Computed values

With transition-state theory on rev-vdW-DF2//r2SCAN+rVV10, we obtain for the reaction [C6H4N3]* + Hf(NMe2)4 → NMe2* + [C6H4N3]Hf(NMe2)3 (Hf(NMe2)4 = tetrakis(dimethylamido)hafnium) at a full inhibitor layer of benzotriazole (bound by benzotriazole + OH* → C6H4N3* + H2O; 2.1 per nm²) on amorphous SiO2 with 4.1 OH per nm² (1.45 nm² cell, gas at 10 Pa) (remark: not checked against measurements; an unconfirmed saddle; one patch of a glass that a learned potential made; the slab has a lower form; with estimated vibrations) a log10 of the net rate per site in s⁻¹, ignoring competing reactions (150 °C) of -8.5, a log10 of the net rate per site in s⁻¹, ignoring competing reactions (250 °C) of -7.8 and a log10 of the net rate per site in s⁻¹, ignoring competing reactions (350 °C) of -7.3.